Computed values

Q: What does r2SCAN give for Sc2FeRh4AlB2 (P4/mmm)?
A: The formation energy is -0.59 eV/atom.